Simulation summary

At the r2SCAN level, a pair of substitutional tantalum (replacing copper) and interstitial oxygen atoms in copper (space group Fm3̄m) (1.91 Å pair in a 108-site cell, 4 host atoms common to both first shells, O–Cu coordination number 5) shows a closest O-Cu contact of 1.98 Å.